| Formula | Symmetry | Functional | Result |
|---|---|---|---|
| Ta5MnRu6 | Immm | r2SCAN | electronic DOS at the Fermi energy 0.73 per eV per atom |
| monoclinic C₇H₁₃Cl₂N₃O₂ | P2₁, #4 | r2SCAN+rVV10 | per-atom electron population of the occupied N(2p) states 3.7; occupied N 2p band center relative to the valence band maximum -6.56 eV; per-atom electron population of the occupied Cl(3p) states 5.7; occupied Cl 3p band center relative to the valence band maximum -0.52 eV |
| tetragonal FeAl₂S₄ | I-42m, #121 | r2SCAN | electron effective mass 13.00 m₀ |
| orthorhombic Ho₆Ni₂Sn | Immm, #71 | r2SCAN | plasma energy 1.66 eV; rms band velocity at the Fermi level 1.78 ×10⁵ m/s; resistivity–mean free path product (ρλ) 34.8 ×10⁻¹⁶ Ω m²; minimum plasma frequency 1.52 eV; largest principal value of ωp 1.73 eV; ρλ product along the best axis 30.2 ×10⁻¹⁶ Ω m² |
| orthorhombic WPd₆Cu₅ | Cmmm, #65 | r2SCAN | W-5d N(EF) per eV per W atom 1.51; Pd-4d N(EF) per eV per Pd atom 0.28; Cu-3d N(EF) per eV per Cu atom 0.17 |
| ReBr4 | C2/m | r2SCAN+rVV10 | ⟨V_Bader⟩(Re) 14.4 Å3; ⟨V_Bader⟩(Br) 29.8 Å3 |
| tetragonal FeNiRh₂ | I-4m2, #119 | r2SCAN + SOC | magnetocrystalline anisotropy K -0.86 MJ/m³; E_MAE -0.14 meV per magnetic atom; total spin magnetisation (μ₀M_spin) 1.21 T |
| triclinic Sr₂MnMoO₆ | P1, #1 | r2SCAN+U | stiffness matrix element C44 57.5 GPa; stiffness matrix element C55 74.6 GPa; stiffness matrix element C66 71.8 GPa; stiffness matrix element C14 -14.2 GPa; stiffness matrix element C15 -8.5 GPa; stiffness matrix element C16 -7.1 GPa |
| hexagonal Y₃Ir₂In₃ | P-62m, #189 | r2SCAN | zz component of the Y electric-field-gradient tensor in its principal axis system 8.43 ×10²¹ V/m²; Y-site field-gradient asymmetry parameter 0.21; zz component of the In electric-field-gradient tensor in its principal axis system -10.1 ×10²¹ V/m²; In-site field-gradient asymmetry parameter 0.80; modulus of the indium nuclear quadrupole coupling e²Qq/h 188 MHz; highest In NQR frequency 29.7 MHz |
| tetragonal La₆Sn₃O₂ | I4/mmm, #139 | r2SCAN | elastic shear modulus 31.6 GPa; modulus of elasticity in tension 81.0 GPa; transverse contraction ratio 0.28; crystal density 6.30 g/cm3; bulk modulus (K) 61.9 GPa; A^U 0.14 |
| tetragonal ScTi₂Co₂ | I4/mmm, #139 | r2SCAN | volume-specific absorption cross-section σ_abs/V of a small sphere in H₂O (400–700 nm) 11 μm²/μm³; volume-specific absorption cross-section σ_abs/V of a small sphere in H₂O (700–1350 nm) 4.5 μm²/μm³ |
| monoclinic La₈GaAl₂ | C2/m, #12 | r2SCAN | intensity reflection coefficient at 450 nm 66 %; intensity reflection coefficient at 550 nm 64 %; intensity reflection coefficient at 633 nm 64 %; intensity reflection coefficient at 650 nm 64 % |